* Pd₄Te₃S₅ in R3: HSEsol computed band gap 0.0 eV
* Sc₂PbSnO₆ in R3, V(Sc)⁰ defect (site 2 of 2), 30-atom cell, from the pure elements: rVV10 (remark: doubtful: it includes the strain energy of another functional's geometry) defect formation energy 9.9 eV
* GeSiN2O in Cc: HSE06@PBE computed smallest direct gap 5.434 eV
* CdSnAs₂(112̄0) surface in R3̄m, 7.9 Å film: RPBE density of states within about 0.2 eV of the Fermi level 0.453 states/eV per atom
* SnGe₂SiO₈ in C2, Sb(Ge) defect, 1 in 4: PBE0@PBE computed widest gap near the Fermi level 2.345 eV, computed gap between filled and empty levels 1.991 eV, net spin moment of the cell 1 μB, largest spin moment on one atom 0.183 μB
* InGaAl₂O₆ in R3: PBEsol mean electron mass 0.31 m_e
* Si4CGe3 in R3m, neutral C-on-Si antisite (site 2 of 4), 32-atom cell, from the pure elements: PET-OMat-S (machine-learned potential) defect formation energy 1.6 eV
* Zr₃Ag₃Sn₂ in P4mm: LDA lattice constant a 4.425 Å, lattice constant c 7.889 Å
* Y₂AlIn₅ in I4/mmm: PBE longitudinal speed of sound in a polycrystal 3.687 km/s, transverse speed of sound in a polycrystal 1.980 km/s, elastic Debye temperature 227.5 K
* W2MoN3 in R32, neutral B interstitial, 24-atom cell, from the pure elements: PET-MAD-S 1.6 (machine-learned potential) defect formation energy 3.1 eV
* Ge₃Si₃N₈ in P6̄, V(N)⁰ defect (next to 2 Ge and 1 Si), 28-atom cell, from the pure elements: PET-OMat-S (machine-learned potential) defect formation energy 2.8 eV
* TiSiO₄ in C2, Zr(Ti) defect, 1 in 6: PBEsol lattice constant a 9.182 Å, lattice constant b 5.179 Å, lattice constant c 9.237 Å, mean distance from the doped site to its 4 nearest neighbours 1.949 Å, change in volume per atom 0.970 %
* Sc₃TiN₄ in Pm3̄m: PBE volume 11 Å³/atom
* Hf₃ZrC₂N₂ in Pmm2, V(Hf)⁰ defect (site 3 of 3), 32-atom cell: vdW-DF-cx density of states within about 0.4 eV of the Fermi level 0.161 states/eV per atom
* Ti₂NbCN₂(101̄0) surface in P3̄m1, 7.9 Å film: PBE work function 3.9 eV
* Na3AgIn2 in Fd-3m: PET-OMat-S (machine-learned potential) energy of formation -0.2 eV/atom